r2SCAN ΔSCF on HSE06 geometries run on interface model of orthorhombic Hf₀.₅Zr₀.₅O₂(100) on a-SiO₂, Zr atom (bonded to 6 O at 1.98 to 2.25 Å; 2.5 Å from the defect's centre; 6.5 Å into the orthorhombic Hf0.5Zr0.5O2 from the other interface) at an O vacancy (charge +2; 4.5 Å into the orthorhombic Hf0.5Zr0.5O2 from the interface) in a stack (remark: atoms' shifts narrowly missed their lab check; one small model of the interface; the alloy is an ordered stand-in; includes a wider rearrangement of the stack) finished: change in the same atom's Zr 3d binding energy on introducing the defect = 0.17 eV